Calculated properties

Pd3Pt3SiGe2 [Pm] was studied in DFT (PBEsol), where its formation enthalpy equals -0.58 eV per atom.